Relaxed structures from a DFT study of randomly placed Ag atoms on Rh sites in Rh (Fm-3m); 2.9 per 100 lattice sites

They can include metastable forms, forms that only their symmetry keeps from distorting, and reference structures, such as a clean host or a free molecule. Many lattices were held, and may come from another functional. Learned potentials proposed many of the starting structures, and made any amorphous part.

A periodic cell (6 Ag and 202 Rh atoms), relaxed in PBEsol with the lattice free:
208
Lattice="3.7879 -9.4477 9.452 3.7844 -7.571 -11.3537 13.2356 5.6652 0.0054" pbc="T T T"
Rh 11.37 -5.676 -9.465
Rh 9.457 -3.783 -9.45
Rh 13.212 -3.762 -9.452
Rh 15.126 -1.907 -9.455
Rh 5.619 -7.538 -9.432
Rh 7.559 -5.657 -9.419
Rh 17.048 -3.767 -9.442
Rh 3.78 -7.556 -7.555
Rh 11.358 -7.571 -7.555
Rh 5.683 -5.668 -7.57
Rh 9.465 -5.672 -7.561
Rh 7.571 -3.776 -7.563
Rh 11.347 -3.786 -7.562
Rh 13.235 -1.899 -7.565
Rh 15.122 -0.006 -7.556
Rh 5.652 -9.461 -7.533
Rh 9.486 -9.465 -7.536
Rh 7.574 -7.54 -7.543
Rh 13.215 -5.681 -7.533
Rh 17.049 -5.692 -7.528
Rh 15.132 -3.767 -7.541
Rh 5.68 -11.355 -5.67
Rh 9.46 -11.351 -5.676
Rh 7.573 -9.459 -5.686
Rh 11.354 -9.462 -5.67
Rh 5.679 -7.57 -5.676
Rh 9.458 -7.569 -5.668
Rh 13.237 -7.574 -5.673
Rh 17.025 -7.578 -5.669
Rh 3.813 -5.674 -5.706
Rh 7.569 -5.676 -5.668
Rh 11.347 -5.682 -5.668
Rh 15.127 -5.686 -5.678
Rh 5.679 -3.784 -5.683
Rh 9.461 -3.788 -5.674
Rh 13.234 -3.793 -5.671
Rh 17.021 -3.797 -5.664
Rh 7.572 -1.905 -5.694
Rh 11.345 -1.9 -5.678
Rh 15.129 -1.927 -5.702
Rh 13.204 -0.007 -5.705
Rh 9.463 -13.234 -3.789
Rh 15.135 -11.354 -3.792
Rh 7.562 -11.343 -3.791
Rh 11.348 -11.343 -3.785
Rh 5.683 -9.464 -3.783
Rh 9.464 -9.464 -3.786
Rh 13.238 -9.46 -3.786
Rh 17.022 -9.461 -3.782
Rh 3.816 -7.593 -3.777
Rh 7.569 -7.572 -3.786
Rh 11.35 -7.571 -3.779
Rh 15.133 -7.571 -3.781
Rh 18.915 -7.576 -3.781
Rh 5.67 -5.679 -3.791
Rh 9.471 -5.678 -3.789
Rh 13.242 -5.682 -3.781
Rh 17.019 -5.683 -3.779
Rh 3.804 -3.789 -3.814
Rh 7.571 -3.797 -3.792
Rh 11.342 -3.791 -3.779
Rh 15.132 -3.782 -3.785
Rh 5.703 -1.901 -3.821
Rh 9.455 -1.903 -3.785
Rh 13.208 -1.934 -3.783
Rh 7.568 -0.035 -3.822
Rh 11.356 -0.012 -3.789
Ag 15.12 -0.023 -3.791
Rh 13.2 1.906 -3.788
Rh 7.578 -17.004 -1.899
Rh 9.435 -15.091 -1.903
Rh 7.57 -13.226 -1.901
Rh 11.353 -13.246 -1.896
Rh 15.136 -13.203 -1.87
Rh 5.683 -11.352 -1.896
Rh 9.462 -11.345 -1.895
Rh 13.241 -11.343 -1.895
Rh 17.021 -11.347 -1.894
Rh 7.572 -9.459 -1.896
Rh 11.35 -9.455 -1.893
Rh 15.134 -9.455 -1.897
Rh 18.912 -9.455 -1.892
Rh 5.683 -7.574 -1.894
Rh 9.454 -7.566 -1.896
Rh 13.241 -7.57 -1.893
Rh 17.024 -7.57 -1.892
Rh 3.816 -5.674 -1.872
Rh 7.574 -5.689 -1.898
Rh 11.348 -5.685 -1.893
Rh 15.131 -5.682 -1.894
Rh 1.868 -3.793 -1.881
Rh 5.71 -3.818 -1.897
Rh 9.457 -3.796 -1.896
Rh 13.232 -3.795 -1.89
Rh 17.024 -3.796 -1.889
Ag 3.779 -1.896 -1.887
Rh 7.566 -1.884 -1.901
Rh 11.349 -1.907 -1.893
Rh 15.127 -1.934 -1.865
Rh 5.709 0.004 -1.927
Rh 9.482 -0.035 -1.897
Rh 13.205 -0.017 -1.868
Rh 11.323 1.886 -1.882
Rh 13.236 3.773 -1.896
Rh 7.563 -15.114 -0.006
Rh 9.462 -13.228 -0.006
Rh 7.572 -11.342 -0.008
Rh 11.353 -11.342 -0.007
Rh 15.132 -11.335 -0.001
Rh 5.677 -9.46 -0.003
Rh 9.463 -9.455 -0.007
Rh 13.25 -9.46 -0.002
Rh 17.029 -9.455 -0.004
Rh 3.789 -7.572 -0.005
Rh 7.572 -7.574 -0.006
Rh 11.351 -7.57 -0.006
Rh 15.131 -7.564 -0.007
Rh 18.916 -7.57 -0.002
Rh 5.685 -5.686 0.002
Rh 9.459 -5.678 -0.003
Rh 13.237 -5.68 -0.005
Rh 17.024 -5.679 -0.005
Rh 3.787 -3.842 0.003
Rh 7.583 -3.803 -0.006
Rh 11.345 -3.792 0
Rh 15.129 -3.797 0
Rh 1.795 -1.919 0
Rh 5.767 -1.933 0.001
Rh 9.456 -1.905 -0.002
Rh 13.235 -1.91 0.002
Ag 3.78 0.003 0.003
Rh 7.557 -0.022 0.024
Rh 11.341 -0.036 -0.018
Rh 15.124 -0.023 -0.011
Rh 5.677 1.923 0.029
Rh 9.457 1.889 0.007
Rh 13.243 1.87 -0.025
Rh 11.346 3.81 -0.02
Rh 7.572 -13.228 1.881
Rh 5.68 -11.34 1.876
Rh 9.459 -11.341 1.882
Rh 13.24 -11.343 1.89
Rh 7.569 -9.456 1.882
Rh 15.129 -9.458 1.875
Rh 11.353 -9.45 1.881
Rh 5.681 -7.568 1.889
Rh 9.46 -7.561 1.884
Rh 13.241 -7.565 1.883
Rh 17.015 -7.563 1.884
Rh 3.783 -5.67 1.891
Rh 7.57 -5.687 1.886
Rh 11.351 -5.678 1.884
Rh 15.133 -5.672 1.884
Rh 1.849 -3.818 1.894
Rh 5.712 -3.814 1.895
Rh 9.46 -3.79 1.891
Rh 13.237 -3.789 1.887
Rh 17.019 -3.782 1.886
Ag 3.782 -1.9 1.893
Rh 7.56 -1.904 1.905
Rh 11.349 -1.889 1.899
Rh 15.133 -1.906 1.892
Rh 5.736 0.03 1.928
Rh 9.436 -0.036 1.891
Rh 13.261 -0.047 1.897
Ag 11.354 1.886 1.913
Rh 5.677 -13.204 3.741
Rh 7.572 -11.339 3.781
Rh 5.674 -9.451 3.77
Rh 9.462 -9.451 3.766
Rh 13.243 -9.455 3.778
Rh 3.785 -7.557 3.773
Rh 7.566 -7.559 3.769
Rh 11.355 -7.562 3.782
Rh 15.131 -7.564 3.767
Rh 5.675 -5.672 3.781
Rh 9.462 -5.668 3.774
Rh 13.242 -5.67 3.77
Rh 17.016 -5.671 3.767
Rh 3.784 -3.815 3.814
Rh 7.571 -3.789 3.788
Rh 11.35 -3.775 3.775
Rh 15.133 -3.783 3.783
Rh 9.452 -1.897 3.784
Rh 13.241 -1.901 3.788
Rh 11.345 -0.04 3.822
Rh 15.129 -0.013 3.793
Rh 5.649 -11.353 5.631
Rh 7.567 -9.421 5.643
Rh 9.437 -7.552 5.633
Rh 13.276 -7.56 5.635
Rh 11.353 -5.635 5.636
Rh 5.674 -7.554 5.666
Rh 3.785 -5.674 5.678
Rh 7.566 -5.663 5.664
Rh 15.133 -5.665 5.672
Rh 9.459 -3.777 5.672
Rh 13.247 -3.783 5.668
Rh 17.017 -3.78 5.662
Rh 11.348 -1.895 5.685
Rh 15.127 -1.893 5.677
Rh 5.616 -9.415 7.526
Rh 7.584 -7.536 7.527
Ag 11.364 -7.541 7.544
Rh 3.775 -7.546 7.556
Rh 9.432 -5.633 7.562
Rh 13.267 -5.633 7.562
Rh 15.133 -3.769 7.565

A periodic cell (6 Ag and 202 Rh atoms), relaxed in PBEsol with the lattice free:
208
Lattice="3.7877 -7.5641 -11.3497 -11.3462 3.7857 -7.5631 7.5636 11.3455 -3.7866" pbc="T T T"
Rh -1.894 3.794 -20.804
Rh 0.001 5.678 -20.803
Rh -5.675 -1.881 -18.91
Rh -3.779 0.004 -18.911
Rh -1.901 1.895 -18.903
Rh -3.782 3.788 -18.915
Rh -0.006 3.789 -18.908
Rh -1.894 5.677 -18.917
Rh 1.888 5.679 -18.91
Rh 0 7.568 -18.918
Rh -5.675 -3.776 -17.02
Rh -7.564 -1.889 -17.023
Rh -3.783 -1.885 -17.015
Rh -5.67 0.006 -17.023
Rh -1.888 -0.002 -17.017
Rh -3.778 1.893 -17.027
Rh -0.001 1.894 -17.022
Rh 3.793 1.89 -17.02
Rh -1.892 3.791 -17.02
Rh 1.896 3.78 -17.024
Rh 5.682 3.784 -17.02
Rh -3.785 5.67 -17.025
Rh 0.002 5.673 -17.034
Rh 3.794 5.675 -17.027
Rh -1.898 7.566 -17.035
Rh 1.89 7.564 -17.021
Rh -0.011 9.455 -17.037
Rh 1.897 5.637 -15.171
Rh -0.031 7.56 -15.17
Rh 3.818 7.574 -15.169
Rh 1.868 9.456 -15.173
Rh -3.779 -3.781 -15.13
Rh 0.004 -3.775 -15.117
Rh -5.673 -1.888 -15.136
Rh -1.885 -1.883 -15.129
Rh 1.898 -1.884 -15.125
Rh -7.569 0.001 -15.142
Rh -3.777 0.005 -15.126
Rh 0.014 0.008 -15.134
Rh 3.79 0.001 -15.13
Rh -5.674 1.889 -15.133
Rh -1.888 1.898 -15.134
Rh 1.9 1.893 -15.133
Rh 5.681 1.891 -15.129
Rh -3.789 3.784 -15.146
Rh 0.003 3.777 -15.139
Rh 3.793 3.78 -15.135
Rh 7.575 3.775 -15.131
Rh -1.889 5.674 -15.143
Rh 5.686 5.671 -15.141
Rh -3.787 7.564 -15.139
Rh -1.898 9.458 -15.128
Rh -3.781 -1.916 -13.27
Rh -5.709 0.011 -13.277
Rh -1.853 -0.002 -13.276
Rh -3.779 1.925 -13.278
Rh -1.891 3.779 -13.254
Rh -0.02 5.641 -13.256
Rh -3.789 5.669 -13.252
Rh -1.881 7.531 -13.265
Ag 1.908 7.555 -13.256
Rh -3.814 9.456 -13.277
Rh -0.008 9.476 -13.273
Rh -1.897 11.377 -13.276
Rh 0.004 -5.674 -13.234
Rh -1.879 -3.782 -13.246
Rh 1.899 -3.777 -13.232
Rh 0.013 -1.888 -13.241
Rh 3.788 -1.884 -13.235
Rh 7.569 -1.89 -13.241
Rh 1.897 0.005 -13.24
Rh 5.68 0.003 -13.239
Rh -7.564 1.894 -13.246
Rh 0.006 1.894 -13.24
Rh 3.788 1.892 -13.242
Rh 7.566 1.892 -13.242
Rh -5.678 3.785 -13.249
Rh 1.901 3.79 -13.247
Rh 5.683 3.776 -13.244
Rh 9.46 3.783 -13.245
Rh 3.819 5.641 -13.245
Rh 7.569 5.671 -13.244
Rh -5.682 7.56 -13.247
Rh 5.668 7.557 -13.245
Rh -1.854 -1.917 -11.353
Rh -7.557 0.007 -11.357
Ag -3.77 0.008 -11.367
Rh -0.003 0.006 -11.354
Rh 3.788 -0.005 -11.356
Rh -9.459 1.896 -11.354
Rh -1.853 1.925 -11.352
Rh 1.898 1.889 -11.352
Rh -7.566 3.794 -11.352
Rh -3.783 3.774 -11.358
Rh 0.011 3.782 -11.353
Rh 3.79 3.782 -11.353
Rh 7.568 3.78 -11.351
Rh -5.683 5.675 -11.359
Rh -1.894 5.653 -11.386
Rh 5.683 5.667 -11.354
Rh 9.454 5.671 -11.358
Rh -3.846 7.534 -11.383
Rh 0.036 7.526 -11.351
Rh 7.563 7.566 -11.355
Rh -3.814 11.384 -11.354
Rh 1.892 -5.667 -11.348
Rh 0.012 -3.782 -11.342
Rh 3.791 -3.787 -11.349
Rh 1.896 -1.889 -11.349
Rh 5.678 -1.89 -11.348
Rh -5.697 1.921 -11.337
Rh 5.674 1.89 -11.349
Rh 1.899 5.637 -11.326
Rh 3.818 7.559 -11.321
Ag -1.911 9.449 -11.347
Rh -5.663 9.462 -11.347
Rh 1.877 9.494 -11.325
Rh -0.008 11.347 -11.346
Rh -1.881 13.229 -11.344
Rh 1.901 -3.785 -9.455
Rh 0.012 -1.898 -9.463
Rh 3.784 -1.889 -9.463
Rh -5.697 -0.032 -9.461
Rh 1.9 -0.003 -9.465
Rh 5.673 -0.002 -9.464
Rh -7.591 1.904 -9.482
Rh -3.753 1.925 -9.463
Rh 3.789 1.894 -9.468
Rh -9.46 3.789 -9.451
Rh -5.679 3.812 -9.484
Rh -1.884 3.807 -9.46
Rh 1.905 3.778 -9.457
Rh 5.677 3.779 -9.465
Rh -3.81 5.648 -9.46
Rh 0.032 5.648 -9.455
Rh 3.796 5.675 -9.457
Rh 7.566 5.671 -9.465
Rh -5.665 7.565 -9.451
Rh 1.892 7.566 -9.469
Rh 5.683 7.564 -9.457
Rh 9.453 7.56 -9.467
Rh 3.785 9.452 -9.454
Rh -3.747 -1.888 -9.434
Rh -1.855 -0.001 -9.434
Rh 0.002 1.889 -9.444
Rh -7.567 5.681 -9.449
Ag -1.902 7.563 -9.444
Rh -3.848 9.489 -9.418
Rh 0.055 9.482 -9.416
Rh 1.902 11.33 -9.423
Rh -1.892 11.367 -9.426
Rh -0.032 13.25 -9.421
Rh -1.877 -1.897 -7.562
Rh 1.896 -1.895 -7.574
Rh -3.748 -0.027 -7.576
Rh 0.013 -0.028 -7.59
Rh 3.786 -0.003 -7.574
Ag -5.666 1.903 -7.555
Rh -1.923 1.899 -7.589
Rh 1.927 1.895 -7.601
Rh 5.67 1.888 -7.575
Rh -7.599 3.814 -7.56
Rh -3.754 3.82 -7.558
Rh 0.012 3.808 -7.59
Rh 3.793 3.782 -7.564
Rh -5.685 5.665 -7.564
Rh 1.902 5.674 -7.567
Rh 5.672 5.673 -7.576
Rh 3.786 7.563 -7.566
Rh 7.554 7.563 -7.579
Rh 1.902 9.452 -7.551
Rh 5.673 9.454 -7.563
Rh 3.792 11.346 -7.555
Rh 0.004 11.352 -7.555
Rh -1.883 5.651 -7.528
Rh -3.816 7.565 -7.531
Rh 0.029 7.558 -7.531
Rh -1.892 9.492 -7.537
Rh 0.009 -1.88 -5.67
Rh -1.913 -0.031 -5.67
Rh 1.917 -0.032 -5.678
Ag 0.007 1.892 -5.673
Rh 3.763 1.889 -5.682
Rh -1.91 3.813 -5.661
Rh 1.922 3.813 -5.671
Rh -3.782 5.677 -5.671
Rh 0.011 5.665 -5.666
Rh 3.787 5.677 -5.675
Rh -1.892 7.568 -5.676
Rh 1.897 7.567 -5.67
Rh 5.666 7.56 -5.674
Rh 7.566 9.448 -5.673
Rh 3.783 9.457 -5.675
Rh 5.672 11.344 -5.668
Rh -3.739 1.889 -5.636
Rh -5.673 3.818 -5.641
Rh -5.667 1.89 -3.794
Rh 1.923 1.891 -3.752
Rh 3.784 3.789 -3.78
Rh 1.897 5.675 -3.777
Rh 3.778 7.566 -3.785
Rh 5.668 9.458 -3.782
Rh -0.003 -0.025 -3.75
Rh -1.912 1.898 -3.75
Rh 0.004 3.815 -3.746
Rh -0.004 1.892 -1.903
Rh 1.892 3.786 -1.886
Rh 0 0.001 0.001

A periodic cell (6 Ag and 202 Rh atoms), relaxed in PBEsol with the lattice free:
208
Lattice="-0.0017 7.5658 11.3505 0.0005 -11.3468 7.5657 15.125 -0.0015 -0.0012" pbc="T T T"
Rh 0.001 -1.89 1.827
Ag 3.786 -1.89 1.892
Rh 7.557 -1.894 1.895
Rh 11.312 -1.891 1.864
Rh 5.705 0.025 1.891
Rh 9.449 0.002 1.892
Rh 13.228 0.027 1.864
Rh 1.858 0.067 1.862
Rh 1.899 -5.676 3.786
Rh 9.445 -5.677 3.785
Rh 13.222 -5.638 3.813
Rh 0.003 -3.842 3.788
Rh 3.817 -3.842 3.815
Rh 7.562 -3.788 3.787
Rh 11.313 -3.814 3.785
Ag 1.881 -1.89 3.786
Rh 5.699 -1.89 3.816
Rh 9.462 -1.889 3.783
Ag 13.24 -1.894 3.779
Rh 7.565 0.006 3.785
Rh 11.317 0.032 3.784
Rh 3.813 0.062 3.817
Rh 15.122 0.062 3.786
Rh 1.892 1.898 3.787
Rh 5.689 1.894 3.788
Rh 9.45 1.896 3.787
Rh 13.219 1.88 3.788
Rh 5.686 -7.565 5.675
Rh 9.447 -7.568 5.678
Rh 13.223 -7.57 5.667
Rh 1.894 -7.534 5.711
Rh 3.792 -5.677 5.688
Rh 7.563 -5.674 5.684
Rh 11.336 -5.676 5.687
Rh 15.123 -5.674 5.687
Rh 1.892 -3.813 5.708
Rh 5.684 -3.785 5.682
Rh 9.45 -3.786 5.676
Rh 13.23 -3.804 5.708
Rh 3.818 -1.89 5.694
Rh 7.569 -1.891 5.677
Rh 11.312 -1.889 5.701
Rh 15.121 -1.891 5.738
Rh 1.89 0.026 5.711
Rh 5.682 0.004 5.683
Rh 9.45 0.004 5.676
Rh 13.23 0.028 5.706
Rh 3.788 1.898 5.688
Rh 7.567 1.892 5.683
Rh 11.335 1.895 5.683
Rh 15.121 1.896 5.684
Rh 1.891 3.756 5.707
Rh 5.68 3.782 5.677
Rh 13.224 3.781 5.676
Rh 1.892 -9.451 7.544
Rh 7.568 -11.345 7.562
Rh 11.332 -11.347 7.563
Rh 5.683 -9.452 7.57
Rh 9.453 -9.457 7.565
Rh 13.222 -9.449 7.562
Rh 3.79 -7.561 7.561
Rh 7.572 -7.564 7.562
Rh 11.334 -7.565 7.567
Rh 15.114 -7.563 7.564
Rh 1.893 -5.672 7.59
Rh 5.684 -5.676 7.567
Rh 9.45 -5.674 7.571
Rh 13.222 -5.677 7.572
Rh -0.001 -3.785 7.575
Rh 3.794 -3.781 7.571
Rh 7.566 -3.785 7.571
Rh 11.328 -3.784 7.572
Rh 1.899 -1.887 7.554
Rh 5.679 -1.888 7.57
Rh 9.443 -1.892 7.565
Rh 13.225 -1.895 7.557
Rh 3.788 0.006 7.579
Rh 7.568 0.002 7.574
Rh 11.338 0 7.571
Rh 15.117 0.003 7.574
Rh 1.89 1.895 7.573
Rh 5.679 1.891 7.566
Rh 9.451 1.893 7.565
Rh 13.228 1.895 7.57
Rh 3.787 3.783 7.567
Rh 7.562 3.785 7.563
Rh 11.338 3.79 7.564
Rh 15.122 3.784 7.567
Rh 11.339 -9.453 9.448
Rh 7.567 -9.45 9.449
Rh 15.115 -9.445 9.449
Rh 1.895 -7.593 9.422
Rh 3.819 -5.675 9.434
Rh 15.092 -5.678 9.434
Rh 1.894 -3.755 9.428
Rh 13.224 3.778 9.448
Rh 3.79 -9.465 9.453
Rh 5.679 -7.566 9.459
Rh 9.448 -7.567 9.461
Rh 13.226 -7.567 9.454
Rh 7.564 -5.674 9.462
Rh 11.335 -5.676 9.462
Rh 5.679 -3.781 9.458
Rh 9.449 -3.78 9.461
Rh 13.226 -3.789 9.451
Rh 0 -1.891 9.454
Rh 3.78 -1.891 9.452
Rh 7.56 -1.893 9.453
Rh 11.347 -1.894 9.452
Rh 1.896 0.004 9.453
Rh 5.677 0.001 9.457
Rh 9.446 -0.002 9.454
Rh 13.227 0.006 9.47
Rh 3.792 1.889 9.453
Rh 7.562 1.893 9.456
Rh 11.331 1.893 9.453
Rh 15.122 1.891 9.452
Rh 1.891 3.776 9.451
Rh 5.677 3.781 9.455
Rh 9.452 3.782 9.453
Rh 3.778 5.672 9.475
Rh 7.569 5.674 9.452
Rh 11.343 5.672 9.459
Rh 15.121 5.669 9.452
Rh 3.809 -7.6 11.349
Rh 11.345 -7.568 11.348
Rh 15.09 -7.595 11.349
Ag 1.892 -5.686 11.338
Rh 9.451 -5.674 11.348
Rh 13.241 -5.676 11.349
Rh 3.814 -3.755 11.345
Rh 7.562 -3.782 11.348
Rh 11.337 -3.787 11.346
Rh 15.098 -3.764 11.339
Rh 5.683 -1.887 11.347
Rh 9.448 -1.896 11.349
Rh 13.224 -1.92 11.317
Rh 0.026 -0.005 11.314
Rh 3.786 -0.002 11.346
Rh 7.561 -0.005 11.346
Rh 11.31 -0.008 11.317
Rh 1.893 1.888 11.333
Rh 5.677 1.889 11.347
Rh 9.448 1.894 11.343
Rh 13.226 1.914 11.313
Rh 3.791 3.754 11.315
Rh 7.563 3.781 11.343
Rh 11.334 3.785 11.343
Rh 15.116 3.776 11.334
Rh 1.864 5.671 11.329
Rh 5.706 5.674 11.319
Rh 9.445 5.675 11.344
Rh 7.567 -7.57 11.352
Rh 5.665 -5.674 11.351
Rh 1.895 -1.907 11.362
Rh 13.224 5.678 11.354
Rh 9.453 -7.561 13.24
Rh 7.568 -5.67 13.233
Rh 11.34 -5.674 13.235
Rh 1.894 -3.786 13.239
Rh 5.678 -3.782 13.241
Rh 9.447 -3.788 13.24
Rh 13.227 -3.775 13.239
Rh 3.813 -1.886 13.216
Rh 7.563 -1.89 13.245
Rh 11.311 -1.92 13.241
Rh 15.121 -1.915 13.215
Rh 1.884 0.026 13.21
Rh 5.676 0.002 13.24
Rh 9.456 0 13.24
Ag 13.222 0.004 13.237
Rh 0.02 1.906 13.233
Rh 3.789 1.9 13.234
Rh 7.568 1.884 13.233
Rh 11.303 1.917 13.235
Rh 1.865 3.729 13.2
Rh 13.227 3.742 13.209
Rh 5.705 3.757 13.237
Rh 9.442 3.787 13.239
Rh 3.809 -5.672 13.265
Rh 15.091 -5.679 13.264
Rh 1.894 -5.662 15.118
Rh 5.682 -5.677 15.132
Rh 9.447 -5.672 15.134
Rh 13.225 -5.679 15.14
Rh 3.813 -3.813 15.135
Rh 7.563 -3.781 15.13
Rh 11.338 -3.787 15.131
Rh 15.095 -3.81 15.133
Ag 1.898 -1.884 15.144
Rh 5.666 -1.891 15.128
Rh 9.449 -1.896 15.131
Rh 3.81 0.033 15.137
Rh 7.566 0.004 15.132
Rh 5.687 1.888 15.133
Rh 13.239 -1.92 15.156
Rh 11.313 0.003 15.162
Rh 15.12 0.026 15.16
Rh 5.681 -3.782 17.023
Rh 9.453 -3.781 17.019
Rh 13.223 -3.787 17.028
Rh 3.821 -1.886 17.046
Rh 7.563 -1.893 17.021
Rh 11.334 -1.894 17.022
Rh 15.09 -1.891 17.048
Rh 1.888 -3.806 17.05
Rh 3.791 -3.754 18.886
Rh 15.115 -3.776 18.906
